At the DFT (PBEsol) level, a (001)-oriented B20 MnSi surface (4.5 Å thick) shows a net magnetic moment μ of 1.07 μB per atom.

At the DFT (PBEsol) level, the (010) surface of PtSeTe in Cm (5.9 Å film) shows an avg. NN distance rNN of 2.509 Å, a slab thickness d between the centres of the outermost atoms of 3.937 Å and a smallest interatomic separation of 2.407 Å.

At the DFT (PBEsol) level, a neutral Ni-on-Y antisite in half-Heusler YNiBi in F-43m (24-atom cell, from the pure elements) shows a defect formation enthalpy ΔHf of 4.35 eV.

At the DFT (PBEsol) level, neutral H in an interstitial position in O6 Pb2 Ti1 Zr1 in Pm (30-atom cell, μi = μi(pure element)) (remark: doubtful) shows a defect formation enthalpy ΔHf of 1.04 eV.